Calculated properties

| formula | space group | system | theory | remark | result |
|---|---|---|---|---|---|
| reaction ReO2Cl3⁺(g) → ReO2Cl2⁺(g) + Cl(g) | - | - | ωB97M-V//ωB97X-D3(BJ) | not checked against measurements | dissociation energy (T = 0 K) 0.38 eV |
| hydrogen-passivated germanium (110) surface outside the reaction site | - | reaction SiH3Cl(g) → SiH3* + Cl* (dissociative adsorption) at two bonded surface atoms (bare Ge and bare Ge), 1.36 nm² cell | HSE06-D3(BJ)//r2SCAN+rVV10 | r2SCAN+rVV10 missed its lab check on barriers | barrier height referenced to the adsorbed state 0.50 eV; transition-state energy relative to the separated reactants 0.01 eV; E_a,rev 1.78 eV; effective energy barrier (largest climb from any state to any later state on the path) 0.50 eV |
| a-InGaZnO4 (cooling rate 270 K/ps) | - | O atom (bonded to 2 In and 1 Ga at 1.86 to 2.16 Å), defect-free, quenched sample 3 | r2SCAN with semicore states | such values missed their lab check; a learned potential made the glass | nuclear quadrupole coupling constant C_Q of ¹⁷O 5.46 MHz |
| cubic W | Im-3m, cubic | in compression along [100], other stresses relaxed | PBEsol | - | compressive load per unit instantaneous area at 11% axial shortening 48.0 GPa; compressive load per unit instantaneous area at 12% axial shortening 47.0 GPa; compressive load per unit instantaneous area at 12.2% axial shortening 45.9 GPa; compressive load per unit instantaneous area at 12.5% axial shortening 45.0 GPa; compressive load per unit instantaneous area at 13% axial shortening 41.9 GPa; compressive load per unit instantaneous area at 14% axial shortening 36.8 GPa |
| ligand-exchange reaction Ir(acac)(CO)2 + SiCl4 → IrCl(CO)2 + SiCl3OC(CH3)(CHC(CH3)(O)) in the gas phase | - | acac: acetylacetonate | ωB97X-D3(BJ) | - | singlet TS entropy with respect to the isolated reactants (step 1 of 2, 298 K, 1 bar) -184.0 J/(mol K); zero-point energy contribution to the transition-state enthalpy relative to the separated reactants (singlet pathway, step 1 of 2) 1.6 kJ mol⁻¹ |
| monoclinic HfO2 | P21/c | C on O's site, charge +1, spin 1/2, on the O site with 3 Hf at a mean 2.08 Å, about C1 symmetry, nucleus: O with 1 C at 1.46 Å and 3 Hf at 2.20 to 2.22 Å, 1.46 Å from the atom with the most spin | r2SCAN on HSE06 geometries | in a test radical the isotropic part was over 25% off the all-electron value | ¹⁷O A_iso -21.2 MHz; anisotropic ¹⁷O hyperfine coupling constant b (A∥ = a + 2b) -10.7 MHz |
| amorphous Al2O3 surface at a coverage of 7.2 F atoms per nm² | - | O atom (bonded to N, and to Al of the surface) of intact adsorbed N2O, coverage 0.90 per nm² | HSE06 ΔSCF on r2SCAN+rVV10 geometries | not checked against measurements; one small patch, and a learned potential made the glass; the surface is metastable, as it has a lower form | O 1s core-level shift (CLS) from the line of O bound to N in gas-phase N2O 1.05 eV |
| the Σ3 (112)[1-10] symmetric tilt grain boundary in CsCl-type IrAl | - | - | PBEsol + Landauer transport | the same calculation in r2SCAN missed its lab check on pure metals' clean boundaries | specific resistance (resistance × area) 2.60 fΩ m²; average probability of electron reflection 46.0 %; Landauer conductance per unit area 0.1771 ×10¹⁵ S/m² |
| gaseous W(PH3) | - | name: (phosphine)tungsten | PBE0-D3(BJ)//ωB97X-D3(BJ) | not checked against measurements | VDE of the anion after isomerisation 1.21 eV |
| the gas-phase ligand exchange Hf(CH3O)4 + BH3 → HfH(CH3O)3 + BH2OCH3 | - | - | ωB97M-V//ωB97X-D3(BJ) | not checked against measurements | Δ_rH(298 K) 1.1 kJ mol⁻¹; ΔG_r at 1 bar and 100 °C -6.9 kJ mol⁻¹; ΔG_r at 1 bar and 200 °C -10.5 kJ mol⁻¹; ΔG_r at 1 bar and 300 °C -14.2 kJ mol⁻¹; ΔG_r at 1 bar and 400 °C -18.2 kJ mol⁻¹ |
| dissociative electron attachment to gas-phase ScCl3(C2H4) yielding Cl⁻ and ScCl2(C2H4) | - | - | PBE0-D3(BJ)//ωB97X-D3(BJ) | not checked against measurements | thermochemical onset at 0 K 0.85 eV |
| the aqueous cleavage of the Si-O bond of SiF3-OSi(OH)2F (a cluster model of SiO2) by OH⁻ | - | 3 further explicit waters, etchant at 1 mol/L, associative path | ωB97M-V/SMD//B3LYP-D4 | this method missed its lab check; the vibrations don't confirm a saddle | ΔE‡_el (separated reactants → TS1, Si-O bond formation) -115.1 kJ mol⁻¹ |